Calculated properties

tetragonal CuIr4Rh5 in P4/mmm, no. 123 by r²SCAN => interband ε2 (3 eV) 16, interband ε2 (5 eV) 4.4